| Crystal | System | Method | Remark | Energy relative to the O adatom [eV] |
|---|---|---|---|---|
| subsurface O_i beneath Co/Si-terminated CoSi2(110) | O coverage 4.9 atoms/nm² (4 per cell), most weakly bound atom at its most stable subsurface site within 2.15 Å of the surface, the rest staying adsorbed | rev-vdW-DF2 | this method missed its lab check on pure metals; a whole plane shifted sideways, so it may depend on the slab's size | 2.16 |
| interstitial O in the Cu(100) subsurface | 3 O* per cell, areal density 5.1 nm⁻², weakest-binding one moved to its minimum-energy site 2.15–4.3 Å under the surface, other O* staying adsorbed | rev-vdW-DF2 | this method missed its lab check on pure metals | 1.76 |
| interstitial O in the Ru(10-11) subsurface | 3 O* per cell, areal density 4.5 nm⁻², weakest-binding one moved to its minimum-energy site 2.15–4.3 Å under the surface, other O* staying adsorbed | rev-vdW-DF2 | this method missed its lab check on pure metals | 3.86 |
| subsurface interstitial O under the W(110) surface | the most weakly bound atom of an adsorbed layer of 10.5 O atoms/nm² (6 per cell), with the others left on the surface, most stable site 2.15 to 4.3 Å deep | r2SCAN+rVV10 on rescaled rev-vdW-DF2 geometries | the same calculation in rev-vdW-DF2 missed its lab check on pure metals | 4.84 |